r2SCAN run on Ti2TaB6 (P6/mmm), C substituting for B, 1 in 18 finished: a-axis lattice constant = 5.254 Å, lattice parameter c = 3.257 Å, mean dopant–neighbour distance over the 3 closest atoms = 1.707 Å, relative change in mean atomic volume = -0.679 %
rVV10 run on Ti2Sn3SSe9 (Cm) finished: average volume per atom = 25.1 Å³ per atom
HSE06 run on AlCuCa (#139), neutral Cu self-interstitial (Cu_i), 30-atom host supercell, chemical potentials taken from the elemental phases (remark: doubtful: it includes the strain energy of another functional's geometry) finished: formation enthalpy = 0.71 eV
r2SCAN run on In2KClBr2 (#139), Ca incorporated on the K sublattice (CaK), sublattice concentration 1/5 finished: reflectance at 589 nm = 14.29 %, optical constant n at 589 nm = 2.213, Im(ñ) at 589 nm = 0.067, optical constant n at 193 nm = 1.496, Im(ñ) at 193 nm = 1.159
r2SCAN run on AlZnCoRh (#216), (1 1 0) face, film 6.2 angstroms in thickness finished: average nearest-neighbor distance ⟨dNN⟩ = 2.491 Å, slab thickness between the outermost nuclei = 4.426 Å, shortest nearest-neighbor distance = 2.464 Å
HSE06 run on GaZnAgSe3 (#8), (0 1 0) face, film 4.0 angstroms in thickness finished: computed energy gap = 2.87 eV
PBEsol run on Ba4P2S (#141), Sb incorporated on the P sublattice (SbP), sublattice concentration 1/8 finished: substitution energy E_sub = 0.34 eV
r2SCAN+rVV10 run on Rh2ZnGe (P4/mmm), Ir substituting for Rh, 1 in 16 finished: substitution energy E_sub = 0.63 eV
HSE06 run on Al3ZnCa3Ge2 (#189), (10-10) face, film 12.1 angstroms in thickness finished: computed energy gap = 0.00 eV
HSE06 run on Bi2Se2Te, 2D slab (remark: doubtful) finished: valence band maximum below the vacuum level = 5.90 eV
r2SCAN run on Ga2InSb3 (#9) finished: a-axis lattice constant = 7.675 Å, cell parameter along the b axis = 13.32 Å, lattice parameter c = 7.659 Å
PET-OMAD-S (machine-learned potential) run on V6Au (R-3) finished: elastic stiffness coefficient c44 = 45.34 GPa, Poisson's ratio from the Hill-averaged bulk and shear moduli = 0.385, longitudinal sound speed in the polycrystalline material = 5.208 km/s, aggregate shear-wave velocity VS = 2.255 km/s, Debye temperature from elastic constants = 318.7 K
r2SCAN run on Zr4N, film with its surfaces parallel to the (110) planes, ≈11 Å thick, Zr → Ti substitution at the outermost Zr sites finished: electronic density of states near the Fermi level (within about 0.2 eV) = 0.757 states/eV per atom, spin polarization near EF = 16.49 %, maximum local spin moment = 0.985 μB
HSE06 run on AlCoTi (#63) finished: computed energy gap = 0.00 eV
PET-MAD-S 1.6 (machine-learned potential) run on RhTiBaP2 (#119) finished: elastic stiffness coefficient c44 = 32.10 GPa, Poisson's ratio from the Hill-averaged bulk and shear moduli = 0.297, longitudinal sound speed in the polycrystalline material = 4.680 km/s, aggregate shear-wave velocity VS = 2.516 km/s, Debye temperature from elastic constants = 303.0 K
PBEsol run on purple plague (AuAl2) (Fm-3m), Ni substituting for Al, 1 in 16 finished: electronic density of states near the Fermi level (within about 0.4 eV) = 0.379 states/eV per atom